PW91 run on RuWO5 in I4mm, on the lattice of SnWO5 finished: magnetic moment = 0.45 μ_B/atom
r²SCAN run on NdOBr in Cmme, +1.5% axial strain in the [100] direction finished: magnetic moment = 0.00 μ_B/atom